Calculated properties

Compound; Space group; Case; experiment; Functional; Remark; Calculated largest energy gap near the Fermi level [eV]; Calculated electronic gap between occupied and empty levels [eV]
Cd3HgTe4; P-4m2; Se substituting for Te (next to 2 Cd and 2 Hg), 12.5% Se; Cd0.75Hg0.25Te (alloy, F-43m): optical gap 1.03 eV (film, electrodeposited, annealed at 300 C, optical absorption); HSE06; doubtful: differences from other cells or methods may come from unequal k-meshes, smearings or other settings; 1.018; 1.018